At the r²SCAN level, NaSr₂TcH₆ (space group Fm3̄m, cubic) shows a calculated band gap of 1.9 eV.